Calculated properties

Na2Ca3Si3O10 (space group C2/c); r2SCAN; B_0 80 GPa
C2H4LiNaO5 (space group P-1); r2SCAN+rVV10; B_0 26 GPa
Ba2BiGaO6 (space group Fm-3m); r2SCAN; B_0 137 GPa
AuSn5P4 (space group I4/mmm); r2SCAN; B_0 79 GPa
Y6GaSe3S2 (space group C2/m); r2SCAN; B_0 80 GPa
ScZr2Ni (space group Cmcm); r2SCAN; B_0 89 GPa
YFeO4 (space group I41/amd); r2SCAN+U; B_0 127 GPa
Y5AgSe8 (space group F-43m); r2SCAN+rVV10; B_0 58 GPa